With r²SCAN+rVV10, we obtain for Pd_1 on Au(111) (remark: this method missed its lab check on barriers) a lowest hopping diffusion barrier of 0.128 eV.
With DD-r²SCAN, we obtain for Ir_{Al} in wurtzite AlN (No. 186) (overall spin moment 2 μB when the defect charge is 0, 3 μB when it is -1) (remark: such values missed their lab check) a reorganization energy in charge state 0, from the optimized geometry of charge state -1 of 0.93 eV, a Huang–Rhys factor in charge state 0, starting from the geometry of charge state -1 of 41, an effective vibrational quantum ħΩ at charge 0 along the generalized coordinate Q between charge states 0 and -1 of 19 meV, a reorganization energy in charge state -1, from the optimized geometry of charge state 0 of 1.03 eV, a Huang–Rhys factor in charge state -1, starting from the geometry of charge state 0 of 42 and an effective vibrational quantum ħΩ at charge -1 along the generalized coordinate Q between charge states 0 and -1 of 20 meV.
Calculations on the fourth transition state in the aqueous cleavage of the Si-N bond of Si(OH)3-NHSiH3 (a cluster model of silicon nitride) by F⁻ (2 further explicit waters, etchant at 1 mol/L, associative path; at this point: Si-N breaks) with B3LYP-D4/C-PCM yield a Si-N bond distance (bond to the leaving group) of 2.374 angstrom and a magnitude of the imaginary wavenumber of 177 cm^-1.
Calculations on (Li, Al) co-doped layered hexagonal ZnO with 4.17% Li and 4.17% Al on the cation sites, layers held flat (no applied stress, one SQS realization with cell contents Zn44Li2Al2O48) with r²SCAN+rVV10 yield an ECN(O) of 4.4 and an average bond length lav of O of 2.010 angstrom.
Calculations on Ru(dmbd)(CO)3* → Ru(CO)3* + dmbd* on Ru(10-15) at 5.9 CO per nm² precoverage (1.69 nm² cell, dmbd: 2,3-dimethylbutadiene) with harmonic transition-state theory on r²SCAN+rVV10//rev-vdW-DF2 (remark: the same calculation in rev-vdW-DF2 missed its lab check on clean surfaces' barriers; any barrier to entering the layer is left out; no saddle was found on the path; may be too fast, as any rise to the separated fragments isn't counted) yield a log10 of the reactive sticking probability at 300 °C, assuming no blocking by the layer of 0.0.
Calculations on an O atom (neighbours Ga at 1.81 Å (which has 4 O), Zn at 1.92 Å (4 O), Zn at 1.97 Å (4 O); 2.63 Å from the defect) at an O vacancy (charge +2; the missing O was bonded to 2 Ga and 2 Zn; nearest metals Ga at 2.0 Å, Zn at 2.4 Å, Ga at 2.8 Å, Zn at 2.9 Å and Zn at 3.3 Å) in amorphous indium gallium zinc oxide with an atomic ratio of In:Ga:Zn = 1:4:1 (1 eV broadening applied, energy calibrant: measured ZnO peak) with r²SCAN with a full core hole (remark: not checked against measurements; a learned potential made the glass) yield a σ_peak (O K-edge absorption, 1st of 6 peaks) of 1.02 Mb, a σ_abs at O K-edge peak 2 of 6 of 0.83 Mb, an oxygen K-edge X-ray absorption cross section at peak 3 of 6 of 0.82 Mb, a photoabsorption cross-section σ at O K-edge peak 4 of 6 of 0.79 Mb, a photoabsorption cross-section σ at O K-edge peak 5 of 6 of 0.43 Mb and a photoabsorption cross-section σ at O K-edge peak 6 of 6 of 0.51 Mb.
Calculations on a suspended (100)-oriented film, 0.74 nm in thickness, of Ni2Si (No. 62) (18 atomic planes thick, nickel outermost on each side, initially 0.63 Å from the nickel plane beneath) with PBEsol on rescaled r²SCAN geometries yield an electronic density of states at the Fermi energy, N(EF) of 0.620 states/(eV atom).
With HISS, we obtain for a V_O–2H complex near the o-Hf0.5Zr0.5O2(100)/a-SiO2 interface (5.7 Å deep in a-SiO2, measured from interface 1) (remark: one site in one model; includes a wider rearrangement of the stack; not checked against measurements) a passivation energy gain relative to 2 free H atoms (positive = bound), for charge +2 both with and without the added atoms of 6.69 eV, a passivation energy gain relative to 2 free H atoms (positive = bound), for charge +1 both with and without the added atoms of 4.19 eV and a binding energy (positive if bound) relative to 2 free H atoms (Fermi level at mid-gap of orthorhombic Hf0.5Zr0.5O2) of 6.69 eV.
Calculations on a nearest-neighbor Zn_{Si}–In_{Si} pair in diamond cubic Si (most favourable atomic arrangement for each defect charge) with HSE yield a (0/-1) charge transition level above the VBM at -1.5% hydrostatic volume change of 0.248 eV, a (0/-1) charge transition level above the VBM at +1.5% hydrostatic volume change of 0.253 eV, an Ev-referenced 0/-1 charge-state transition energy at -2% biaxial strain in the (001) plane, most favourable orientation of 0.214 eV, an Ev-referenced 0/-1 charge-state transition energy at +2% biaxial strain in the (001) plane, most favourable orientation of 0.126 eV, a (0/-1) charge transition level above the VBM at -1% strain under uniaxial stress along [110], most favorable defect orientation of 0.179 eV and a (0/-1) charge transition level above the VBM at +1% strain under uniaxial stress along [110], most favorable defect orientation of 0.241 eV.
With r²SCAN, we obtain for C_{i} in TiN (No. 225) (most stable, C replaces an N atom and kicks it out, 1 N around C, host N displaced off lattice sites) a d_min(C-N) of 1.37 angstrom and a C offset from the closest perfect-lattice N position (a vacancy) of 0.06 angstrom.
Calculations on an O atom (bonded to 1 In, 1 Ga and 1 Zn; 2.86 Å from the defect) at an O vacancy with one H 3.6 Å away (charge -1; as H on metal; the missing O was bonded to 4 Zn; the metals nearest to the vacant site are Zn at 1.6 Å, In at 1.6 Å, Zn at 1.9 Å, Zn at 3.3 Å and Zn at 3.5 Å) in amorphous indium gallium zinc oxide with an atomic ratio of In:Ga:Zn = 1:3:6 with LAK on r²SCAN geometries (remark: such values missed their lab check; a learned potential made the glass; metals trap two of the electrons, and in HSE06 such forms are almost never as stable as charge +1) yield a nuclear quadrupole coupling constant C_Q of ¹⁷O of 4.37 MHz.
Calculations on a knocked-on sulfur atom in MoS2 (2H, 3-fold Mo-coordinated PKA, 150 atoms, T = 0 K, r2SCAN+rVV10 lattice constants, PKA direction [0.8 -1 0.2 -0.14] at 60° to a bond, impact parameter 1.4 Å on the S atom 2.8 Å ahead, one run, E_PKA = 13.1 eV) with HSE06 on r²SCAN geometries (remark: not checked against measurements) yield a maximum potential energy along the trajectory relative to the perfect crystal of 10.81 eV.
With harmonic transition-state theory on rev-vdW-DF2, we obtain for the reaction of adsorbed Al(CH3)3F with adsorbed WOF3 to form adsorbed Al(CH3)2F and WO(CH3)F3 on W(110) (remark: this method missed its lab check on barriers; a pose with a barely broken bond is lower; a lower path, on which other bonds change too, may exist; further bonds break past the saddle) a log₁₀(k1/s⁻¹), forward step, per site with θ = 1 for each adsorbed reactant, T = 200 °C of -3.0, a log₁₀(k1/s⁻¹), forward step, per site with θ = 1 for each adsorbed reactant, T = 300 °C of -0.2 and a log₁₀(k1/s⁻¹), forward step, per site with θ = 1 for each adsorbed reactant, T = 400 °C of 1.8.
Calculations on a surface Co atom (bonded to 9 Co, and to Cl of the adsorbate; 0.1 Å above the adsorbate-free surface's top heavy atom; one of 9 alike) beside reacted PCl3 (split into P (on Co) and 3 × Cl (on Co)) on bare Co(0001) surface (adsorbate coverage of 1.19 per nm²) with r²SCAN ΔSCF on r²SCAN+rVV10 geometries (remark: its lab check passed, but had no case like this; its calibration, in a metal, may not carry over; other products may be lower; about the mean of a spin-split line) yield an EB(Co 2p3/2) (EF = 0, calibrated to one experimental line) of 778.27 eV.
Calculations on the aqueous half-reaction [TeOF2(OH)3]⁻ + 2 H⁺ + 2 e⁻ ⇌ [TeF2(OH)3]⁻ + H2O with ωB97M-V/SMD//B3LYP-D4 with no outer waters (remark: this method missed its lab check; the method's mean absolute error on like measurements is 0.49 V) yield an E° vs SHE of 1.06 V.
Calculations on an O atom (neighbours Ga at 1.84 Å (which has 4 O), Ga at 1.84 Å (4 O), Zn at 1.99 Å (4 O)) in amorphous indium gallium zinc oxide with an atomic ratio of In:Ga:Zn = 1:3:2 (pristine, quenched model 8, 1 eV broadening, energies calibrated against the measured ZnO peak) with LAK with a full core hole on r²SCAN geometries (remark: such values missed their lab check; a learned potential made the glass) yield an O K-edge absorption onset at a cross section of 0.25 Mb of 532.55 eV, an O K-edge XAS intensity-weighted average energy (IWAE, 528–548 eV) of 538.78 eV, a photon energy of the 1st of 3 absorption maxima at the oxygen K edge of 534.5 eV, an O K-edge XAS peak position (peak 2 of 3) of 537.7 eV and an energy of the 3rd of 3 absorption maxima at the oxygen K edge of 546.6 eV.
Calculations on the band of the Si-O stretch of OH bonded to Si (mixed with the bend of OH bonded to Si; the lower in wavenumber of 2 such; 2 modes per cell) at the reacting site after the step O-H* + SiMe3(OEt) → O-SiMe2(OEt)* + CH4 on OH-terminated α-cristobalite SiO2(101) with 4.9 single Si-OH groups per nm² (simulation cell of 1.6 nm²) with GGA-PBEsol (remark: not checked against measurements; the product may have lower forms) yield an infrared intensity per cell for polarization perpendicular to the surface of 220 km/mol.
Calculations on the reaction O-GaEt2* + H2O → O-GaEt(OH)* + C2H6 (co-reactant's ligand exchange; following O-H* + GaEt3 → O-GaEt2* + C2H6; the grafted Ga is bonded to one O and one OH of the surface) on hydroxylated monoclinic HfO2(-111) with 2.3×10¹⁴ cm⁻² terminal and 2.3×10¹⁴ cm⁻² bridging OH groups (surface supercell of 1.31 nm²) with r²SCAN+rVV10 (remark: the saddle covers only a later part of the step) yield a transition-state interatomic distance of the Ga–O bond made in the reaction of 1.92 angstrom, a transition-state interatomic distance of the H–O bond made in the reaction of 0.96 angstrom, a transition-state interatomic distance of the H–C bond made in the reaction of 1.34 angstrom, a TS bond length of the shorter of the two O–H bonds that are cleaved of 1.29 angstrom, a TS bond length of the longer of the two O–H bonds that are cleaved of 4.85 angstrom and a R(Ga-C) in the transition-state geometry, bond broken of 2.24 angstrom.
Calculations on Ir_{Sn} in tetragonal rutile SnO2 (charge +2, spin 1/2, about D2h symmetry, nucleus: O with 1 Ir at 1.95 Å and 2 Sn at 2.11 to 2.16 Å, 1.95 Å from the atom with the most spin, mean of 4 alike) with r²SCAN on HSE06 geometries yield a ¹⁷O nuclear quadrupole coupling e²Qq/h of -4.75 MHz and a site spin magnetisation (Voronoi-cell integration) of 0.095 electrons.
With HISS, we obtain for Cl on O's site in amorphous In-Ga-Zn oxide (In:Ga:Zn = 4:2:3) (remark: a learned potential made the glass; not checked against measurements; a lower hop is often missed; one hop doesn't show how mobile it is) a standard deviation over sites of the lowest single-hop barrier for Cl migration, charge +1 of 0.49 eV.
With r²SCAN+rVV10 + harmonic transition-state theory, we obtain for a normal Al-O bond close to the amorphous Al2O3/SnO(001) interface (0.4 Å into the amorphous Al2O3 from interface 1, total charge 0, reaction: Al-O + HF → Al-F + H-O) (remark: one path at one site in one model; the bonds that change differ from those named; an end point may not be fully relaxed; may include a change elsewhere in the stack; more than one step, with one saddle converged; HSE06 and r2SCAN have different tops; only H's modes are counted; no tunnelling; not checked against measurements) a ratio of reverse rate constants for H and D, kr(H)/kr(D), at 125 °C of 4.1 and a ratio of reverse rate constants for H and D, kr(H)/kr(D), at 400 °C of 2.5.
With HSE06 on r²SCAN geometries, we obtain for an O atom (bonded to 3 In and 1 Zn; 3.82 Å from the defect) at an O vacancy holding one H (charge -1; as H on metal; the missing O was bonded to 1 In and 3 Zn; nearest metals Zn at 1.9 Å, Zn at 2.1 Å, Zn at 2.1 Å, In at 2.2 Å and Zn at 3.1 Å) in a-In-Zn-O (cation ratio In:Zn = 1:3) (remark: such values missed their lab check; a learned potential made the glass; it may ionize in a larger cell; metals trap two of the electrons, and in HSE06 such forms are almost never as stable as charge +1) a nuclear quadrupole coupling constant C_Q of ¹⁷O of 4.27 MHz.
With LAK on r²SCAN geometries, we obtain for an O atom (bonded to 1 In and 2 Ga; 2.75 Å from the defect) at an O vacancy with one H 2.8 Å away (charge -1; as H on metal; the missing O was bonded to 3 Ga; the metals nearest to the vacant site are Ga at 1.5 Å, Ga at 1.7 Å, Ga at 2.2 Å, Ga at 3.2 Å and Ga at 3.3 Å) in amorphous In-Ga oxide (In:Ga = 1:5) (remark: such values missed their lab check; a learned potential made the glass; metals trap two of the electrons, and in HSE06 such forms are almost never as stable as charge +1) a nuclear quadrupole coupling constant C_Q of ¹⁷O of -4.08 MHz.
Calculations on Ni_{i} in α-Al2O3 (No. 167) (charge +3, spin 1/2, about Ci symmetry, nucleus: O with 4 Al at 1.84 to 1.99 Å, 4.63 Å from the atom with the most spin, mean of 2 alike) with r²SCAN on HSE06 geometries (remark: in a test radical the isotropic part was over 25% off the all-electron value) yield an isotropic ¹⁷O HFCC of -2.14 MHz and a ¹⁷O anisotropic hfi parameter (A∥ − a)/2 of -0.92 MHz.
With transition-state theory with Eckart tunneling on CCSD(T)//ωB97X-D3(BJ), we obtain for the gas-phase ligand exchange BBr3 + SiH2I2 → BBr2I + SiH2BrI (remark: not checked against measurements; its basis overbinds saddles with such heavy atoms, so the barrier is probably too low) a decadic logarithm of the reaction rate constant in cm³ per molecule per second at 100 °C in the high-pressure limit of -30.7, a decadic logarithm of the reaction rate constant in cm³ per molecule per second at 200 °C in the high-pressure limit of -27.5, a decadic logarithm of the reaction rate constant in cm³ per molecule per second at 300 °C in the high-pressure limit of -25.3 and a decadic logarithm of the reaction rate constant in cm³ per molecule per second at 400 °C in the high-pressure limit of -23.8.
With r²SCAN, we obtain for MgAl2O4 (Fd-3m) (spinel structure, in tension along [111], other stresses relaxed) an initial modulus of elasticity of 373 GPa.
With PBE0-D3(BJ)/SMD//B3LYP-D4 with 12 explicit outer waters, we obtain for [MoO2(C2HO4)2(H2O)] = [MoO2(C2H2O4)(C2O4)(OH)]⁻ + H⁺ in aqueous solution (ligand, in any protonation state: oxalate) (remark: the same calculation in ωB97M-V/SMD missed its lab check; the method's mean absolute error on like measurements is 2.2 log units) a −log₁₀ Ka (T = 25 °C) of -5.4.
Calculations on an O atom (bonded to 2 In and 2 Zn; 3.68 Å from the defect) at an O vacancy (charge +2; the missing O was bonded to 1 In and 3 Zn; nearest metals In at 1.9 Å, Zn at 2.2 Å, Zn at 2.6 Å, Zn at 3.0 Å and Zn at 3.3 Å) in a-In-Zn-O (cation ratio In:Zn = 1:1) with r²SCAN (remark: such values missed their lab check; a learned potential made the glass; includes a lasting rearrangement of the glass) yield a nuclear quadrupole coupling constant C_Q of ¹⁷O of -1.51 MHz and an asymmetry parameter η of the electric field gradient tensor of 0.77.
Calculations on a nearest-neighbor P_{Si}–P_{Si} pair in zircon-type ZrSiO4 (charge +1, spin 1/2, about Cs symmetry, nucleus: O with 1 P at 1.52 Å and 2 Zr at 2.27 to 2.34 Å, 2.27 Å from the atom with the most spin) with HSE (remark: this charge is never the stable one) yield a smallest-magnitude principal value of the ¹⁷O hyperfine tensor of 5.33 MHz, an intermediate-magnitude principal value of the ¹⁷O hyperfine tensor of 7.56 MHz, a ¹⁷O HFC principal value Aii (greatest in magnitude) of 8.48 MHz and a core-polarization contribution to the ¹⁷O isotropic hyperfine coupling constant of 0.11 MHz.
Calculations on SiHOC(CH3)(CHC(CH3)(O)) adsorbed on Rh(100) with rev-vdW-DF2 (remark: some starts fell apart, so it may be short-lived) yield a q_ads (Bader) of 0.07 e, a work-function difference between the surface with and without the adsorbate, one adsorbate per 1.16 nm² of -0.58 eV and a top harmonic vibrational frequency of the adsorbed species of 3036 cm^-1.
Calculations on gaseous Fe(OAc)2 (name: bis(acetato)iron) with G0W0@ωB97X-D3(BJ)//ωB97X-D3(BJ) (remark: not checked against measurements) yield a BE of occupied level 1 (levels counted from the highest, degeneracies grouped) of 8.8 eV, a BE of occupied level 2 (levels counted from the highest, degeneracies grouped) of 10.4 eV, a BE of occupied level 3 (levels counted from the highest, degeneracies grouped) of 11.1 eV, a BE of occupied level 4 (levels counted from the highest, degeneracies grouped) of 11.2 eV, a BE of occupied level 5 (levels counted from the highest, degeneracies grouped) of 11.3 eV and a BE of occupied level 6 (levels counted from the highest, degeneracies grouped) of 11.4 eV.
Calculations on a single Co impurity atom in densified SiO2 glass (lowest-energy site per supercell, averaged over supercells) with r²SCAN (remark: not checked against measurements; the glass is a bond-switching model) yield a (+1/+2) CTL above the VBM of 2.14 eV, a (0/+1) CTL above the VBM of 3.89 eV and a (−1/0) CTL above the VBM of 4.79 eV.